{"compound": "HfSnS4", "space_group": "P3m1", "system": "neutral vacancy on the sulfur sublattice (V_S) (site 3 of 4), 24-atom supercell", "method": "r2SCAN+D3(BJ)", "remark": "doubtful: the moment doesn't fit the electron count, so bands are partly filled on this k-mesh", "net spin magnetic moment per cell [Bohr magnetons]": 1.38, "maximum atom-resolved spin moment [Bohr magnetons]": 0.199}
{"compound": "lithium aluminum oxide", "space_group": "P4_12_12", "system": "neutral vacancy on the lithium sublattice (V_Li), 32-atom supercell", "method": "DFT-PBEsol", "net spin magnetic moment per cell [Bohr magnetons]": 1, "maximum atom-resolved spin moment [Bohr magnetons]": 0.142}
{"compound": "SnSi9", "space_group": "Cm", "system": "neutral vacancy on the silicon sublattice (V_Si) (site 5 of 9), 30-atom supercell", "method": "revTPSS", "remark": "doubtful: the moment doesn't fit the electron count, so bands are partly filled on this k-mesh", "net spin magnetic moment per cell [Bohr magnetons]": 0.667, "maximum atom-resolved spin moment [Bohr magnetons]": 0.079}
{"compound": "Mg2SnGeO6", "space_group": "R3", "system": "bismuth-for-germanium substitution (Bi_Ge), substituted fraction x = 1/4", "method": "DFT-PBE", "net spin magnetic moment per cell [Bohr magnetons]": 0.998, "maximum atom-resolved spin moment [Bohr magnetons]": 0.167}
{"compound": "In3As2Sb", "space_group": "P1", "system": "neutral vacancy on the indium sublattice (V_In) (site 5 of 6), 24-atom supercell", "method": "BLYP", "remark": "doubtful", "net spin magnetic moment per cell [Bohr magnetons]": 0.001, "maximum atom-resolved spin moment [Bohr magnetons]": 0.000}
{"compound": "HfSnSi2O8", "space_group": "I-4m2", "system": "indium-for-silicon substitution (In_Si) (site 1 of 2), 12.5% In doping", "method": "DFT-PBE", "remark": "doubtful: the moment doesn't fit the electron count, so bands are partly filled on this k-mesh", "net spin magnetic moment per cell [Bohr magnetons]": 0.897, "maximum atom-resolved spin moment [Bohr magnetons]": 0.066}
{"compound": "indium fluoride", "space_group": "R-3c", "system": "tin-for-indium substitution (Sn_In), 12.5% Sn doping", "method": "r2SCAN+D3(BJ)-ATM", "remark": "doubtful", "net spin magnetic moment per cell [Bohr magnetons]": 0.481, "maximum atom-resolved spin moment [Bohr magnetons]": 0.072}
{"compound": "3R-tungsten disulfide", "space_group": "R3m", "system": "indium-for-tungsten substitution (In_W), substituted fraction x = 1/16", "method": "DFT (LDA)", "remark": "doubtful", "net spin magnetic moment per cell [Bohr magnetons]": 0.036, "maximum atom-resolved spin moment [Bohr magnetons]": 0.003}
{"compound": "CdZn5S6", "space_group": "P3m1", "system": "neutral vacancy on the zinc sublattice (V_Zn) (site 3 of 5), 48-atom supercell", "method": "PBE+D3(BJ)", "remark": "doubtful", "net spin magnetic moment per cell [Bohr magnetons]": 0.409, "maximum atom-resolved spin moment [Bohr magnetons]": 0.056}
{"compound": "SnSi3C4", "space_group": "P-43m", "system": "gallium-for-tin substitution (Ga_Sn), substituted fraction x = 1/8", "method": "DFT (LDA)", "remark": "doubtful", "net spin magnetic moment per cell [Bohr magnetons]": 0.274, "maximum atom-resolved spin moment [Bohr magnetons]": 0.013}
{"compound": "InGa2AlO6", "space_group": "R3", "system": "neutral vacancy on the gallium sublattice (V_Ga) (site 2 of 2), 40-atom supercell", "method": "DFT-PBE", "net spin magnetic moment per cell [Bohr magnetons]": 3, "maximum atom-resolved spin moment [Bohr magnetons]": 0.418}
{"compound": "Ga2AlN3", "space_group": "P3m1", "system": "carbon-for-nitrogen substitution (C_N) (next to 3 Al and 1 Ga), substituted fraction x = 1/12", "method": "DFT-r2SCAN", "net spin magnetic moment per cell [Bohr magnetons]": 0.956, "maximum atom-resolved spin moment [Bohr magnetons]": 0.178}
{"compound": "Li2CdMn3O8", "space_group": "R-3m", "system": "Mg substituting for Li, 1 in 4", "method": "LDA+U", "net spin magnetic moment per cell [Bohr magnetons]": 19, "maximum atom-resolved spin moment [Bohr magnetons]": 3.136}
{"compound": "Cu3VSe4", "space_group": "P-43m", "system": "Cl substituting for Se, 1 in 16", "method": "DFT-PBEsol", "net spin magnetic moment per cell [Bohr magnetons]": 1.002, "maximum atom-resolved spin moment [Bohr magnetons]": 0.892}
{"compound": "InGaAl4N6", "space_group": "Cm", "system": "neutral vacancy on the aluminum sublattice (V_Al) (site 3 of 4), 24-atom supercell", "method": "r2SCAN+D3(BJ)", "net spin magnetic moment per cell [Bohr magnetons]": 3, "maximum atom-resolved spin moment [Bohr magnetons]": 0.563}
{"compound": "KPd2O3", "space_group": "R-3m", "system": "Sr substituting for K, 1 in 8", "method": "revPBE", "remark": "doubtful: a missing or small moment may come from starting with too little spin, or none", "net spin magnetic moment per cell [Bohr magnetons]": 0.000, "maximum atom-resolved spin moment [Bohr magnetons]": 0.000}
{"compound": "InAlN2", "space_group": "P3m1", "system": "neutral vacancy on the nitrogen sublattice (V_N) (next to 1 Al and 3 In), +1.6% biaxial epitaxial strain on (0001) (ordered-phase indexing), 36-atom simulation cell", "method": "AM05", "remark": "doubtful", "net spin magnetic moment per cell [Bohr magnetons]": 0.001, "maximum atom-resolved spin moment [Bohr magnetons]": 0.000}
{"compound": "lanthanum dititanate pyrochlore", "system": "neutral interstitial lithium atom (Li_i), 44-atom supercell", "method": "RPBE", "net spin magnetic moment per cell [Bohr magnetons]": 1, "maximum atom-resolved spin moment [Bohr magnetons]": 0.399}
{"compound": "HfVO4", "space_group": "Cmmm", "system": "tantalum-for-hafnium substitution (Ta_Hf), substituted fraction x = 1/4", "method": "DFT-PBEsol", "net spin magnetic moment per cell [Bohr magnetons]": 5, "maximum atom-resolved spin moment [Bohr magnetons]": 1.002}
{"compound": "monoclinic hafnia", "system": "nitrogen-for-oxygen substitution (N_O) (4-fold site), 6.25% N doping", "method": "DFT-PBEsol", "net spin magnetic moment per cell [Bohr magnetons]": 0.999, "maximum atom-resolved spin moment [Bohr magnetons]": 0.412}
{"compound": "SnSi4C5", "space_group": "R3m", "system": "B substituting for C (site 1 of 5), 6.67% B", "method": "PBE+D3(BJ)", "remark": "doubtful", "net spin magnetic moment per cell [Bohr magnetons]": 0.117, "maximum atom-resolved spin moment [Bohr magnetons]": 0.040}
{"compound": "chalcopyrite zinc germanium phosphide", "space_group": "I-42d", "system": "neutral vacancy on the phosphorus sublattice (V_P), 32-atom supercell", "method": "DFT-PBEsol", "remark": "doubtful: the moment doesn't fit the electron count, so bands are partly filled on this k-mesh", "net spin magnetic moment per cell [Bohr magnetons]": 0.566, "maximum atom-resolved spin moment [Bohr magnetons]": 0.061}
{"compound": "zinc-blende GaP", "space_group": "F-43m", "system": "neutral P vacancy, 32-atom cell", "method": "DFT-PBE", "remark": "doubtful", "net spin magnetic moment per cell [Bohr magnetons]": 0.001, "maximum atom-resolved spin moment [Bohr magnetons]": 0.000}
{"compound": "Ba2FeNbO6", "space_group": "P4/mmm", "system": "neutral Ba vacancy, 30-atom cell", "method": "HSEsol", "remark": "not the ground state", "net spin magnetic moment per cell [Bohr magnetons]": 13, "maximum atom-resolved spin moment [Bohr magnetons]": 3.689}